{"compound": "In2O3 (Ia-3) with Br on 2.08% of the O sites (9.5×10²⁰ cm⁻³)", "system": "periodic array of neutral dopants, at the undoped r2SCAN lattice, no spin-orbit coupling", "method": "HSE06 on r2SCAN geometries", "remark": "this method missed its lab check", "calculated Δ(EC − EV) of the pristine host with the same density n of jellium-compensated electrons [eV]": -0.108, "absorption-edge upshift ΔE (undoped host + jellium, same electron concentration n) [eV]": 1.134, "optical effective mass of the undoped host with the same number of electrons added in a jellium background [mₑ]": 0.368, "bare free-carrier plasmon energy of the impurity-free host with the same number of added electrons in jellium [eV]": 1.89}
{"compound": "reaction Hf(NH2)CpCl* → Hf(NH2)Cl* + (Cp)* on Hf/N-terminated HfN(100)", "method": "rev-vdW-DF2", "remark": "this method missed its lab check; a much lower path may exist", "barrier height from the adsorbed reactant to the transition state [eV]": 1.36}
{"compound": "WC", "space_group": "P-6m2", "system": "WC-type structure, under a constant hydrostatic pressure of 8 GPa, in tension along [0001], other stresses relaxed, stress and strain counted from the hydrostatic state", "method": "r²SCAN", "true tensile stress at 1% strain [GPa]": 9.59, "true tensile stress at 2.5% strain [GPa]": 23.1, "true tensile stress at 5% strain [GPa]": 43.4, "true tensile stress at 7.5% strain [GPa]": 60.7, "true tensile stress at 10% strain [GPa]": 75.6, "true tensile stress at 12.5% strain [GPa]": 88.3}
{"compound": "beta-silicon nitride", "space_group": "P6_3/m, No. 176", "system": "bismuth at the silicon position, charge 0, spin 1/2, about Cs symmetry, nucleus: N with 2 Si at 1.70 Å and 1 Bi at 2.09 Å, 3.32 Å from the atom with the most spin", "method": "HSE", "remark": "this charge is never the stable one", "a_iso(¹⁴N) [MHz]": 35.7, "axial part b of the ¹⁴N hyperfine interaction (A∥ = a_iso + 2b) [MHz]": 4.84, "CQ(¹⁴N) [MHz]": -2.61, "asymmetry parameter η": 0.28, "∫(ρ↑ − ρ↓) dV over the atom's Voronoi cell [electrons]": 0.087, "s-orbital spin population in the atom's PAW sphere [electrons]": 0.012}
{"compound": "the gas-phase protolysis Al(C2H5)3 + HBr → Al(C2H5)2Br + C2H6", "method": "CCSD(T)//ωB97X-D3(BJ)", "remark": "the same calculation in ωB97M-V missed its lab check on activation energies; its basis overbinds saddles with such heavy atoms, so the barrier is probably too low", "enthalpic barrier at 298 K from infinitely separated reactants along the singlet reaction path [kJ mol⁻¹]": -8.8}
{"compound": "6-layer stack of BN in Ab Bc Ca Bc Ca Ab stacking", "system": "stacking sequence read from the bottom up, capital letters denote anions", "method": "optB86b-vdW", "remark": "not checked against measurements", "lattice constant (fixed at the monolayer value) [Å]": 2.510, "change in electrostatic potential from the bottom vacuum to the top vacuum [mV]": 430.6, "perpendicular 2D polarization P⊥ (positive from bottom to top) [pC/m]": 3.813}
{"compound": "α-cristobalite SiO2(101) surface with 4.9 single silanol groups per nm²", "system": "band of the Si-O stretch of OH bonded to Si (mixed with the bend of OH bonded to Si; motion of the slab's own bonds; 6 modes per cell) at the reacting site before the step O-H* + HfCp2Me2 → O-Hf(C5H5)2Me* + CH4, 1.6 nm² supercell", "method": "GGA-PBEsol", "remark": "such values missed their lab check in r2SCAN+rVV10", "intensity-weighted mean harmonic frequency [cm⁻¹]": 906}
{"compound": "wurtzite-type Al0.67Sc0.33N with calcium substituted on 8.33% and titanium on 8.33% of the cation sites", "system": "no applied stress, one SQS realization with cell contents Al24Sc16Ti4Ca4N48", "method": "r2SCAN+rVV10", "remark": "this method missed its lab check; functionals disagree widely", "squared thickness-mode coupling factor k_t² [%]": 28.2}
{"compound": "Ge impurity at the Σ5 (210)[001] symmetric tilt grain boundary in face-centered cubic Rh", "system": "Γ = 1/0.81 atoms/nm²", "method": "RPBE", "remark": "only its sign in r2SCAN was checked against measurements", "effect of solute on work of separation, per solute atom, Rice-Wang (positive = cohesion-enhancing, negative = embrittling), without solute rearrangement to other surface sites [eV]": -0.71}
{"compound": "reaction Ru(hfac)2(CO)2* → Ru(hfac)2(CO)* + CO* on Ru(0001) precovered with 0.6 hfac per nm²", "system": "1.59 nm² cell, hfac: hexafluoroacetylacetonate", "method": "RPBE//rev-vdW-DF2", "remark": "any barrier to entering the layer is left out; the top lies below the separated reactants or products", "saddle-point energy with respect to the gaseous reactant [eV]": 0.99}
{"compound": "Pca2₁ Hf0.5Zr0.5O2 with Y on 6.25% and Ta on 6.25% of the cation sites", "system": "ε = +2% (biaxial), (001) film, Hf14Zr14Y2Ta2O64 SQS supercell, uniform P reversal, spacer and polar layers trading places", "method": "r2SCAN+rVV10", "transition-state cell volume normalised by the number of cation sites [Å3]": 34.88, "calculated electronic band gap (at the transition state) [eV]": 4.28}
{"compound": "Pca2₁ Hf0.5Zr0.5O2 with 6.25% Sr on cation sites, compensated by vacancies on 3.12% of O sites", "system": "ε = -2% (biaxial), (111) film, Hf15Zr15Sr2O62 SQS supercell, uniform P reversal, spacer and polar layers trading places", "method": "HSE06 on r2SCAN+rVV10 geometries", "remark": "not checked against measurements", "barrier height for polarization switching [meV per formula unit]": 66.9}
{"compound": "(010)-oriented α-MoO3 with 10.8 HF/nm² adsorbed on a previously adsorbate-free surface", "system": "surface unit cell of 1.29 nm²", "method": "r2SCAN+rVV10", "remark": "a rebuilt layer, which a real surface needn't reach; the slab may be too thin", "modification-induced vacuum level shift, measured against the potential deep inside the slab [eV]": -0.68}
{"compound": "gas-phase dissociation Hf(SiCl3)(NMe2)3⁺ (rearranged) → Hf(NMe2)3 + SiCl3⁺", "method": "ωB97M-V//ωB97X-D3(BJ)", "remark": "not checked against measurements", "D(0 K) [eV]": 4.01}
{"compound": "rupture of the Si–N linkage of Si(CH3)2(NH2)-NHSiH3 (a molecular model of SiCN) on attack by HF together with HCl in water", "system": "reactants plus 3 explicit H2O, preformed etchant complex conc. 1 M, associative mechanism", "method": "PBE0-D3(BJ)/SMD//B3LYP-D4", "remark": "this method missed its lab check; in ωB97M-V/SMD it lies below a neighboring minimum, so is no barrier from that side", "Gibbs free energy of the second transition state (H transfer) relative to the separated reactants at 25 °C [kJ mol⁻¹]": -39.3}
{"compound": "rutile germania", "system": "manganese at the germanium position, charge 0, spin 3/2, about D2h symmetry, nucleus: O with 2 Ge at 1.87 to 1.91 Å and 1 Mn at 1.88 Å, 1.88 Å from the atom with the most spin, mean of 4 alike", "method": "r2SCAN on HSE06 geometries", "e²qQ/h for ¹⁷O [MHz]": 7.40, "∫(ρ↑ − ρ↓) dV over the atom's Voronoi cell [electrons]": 0.032}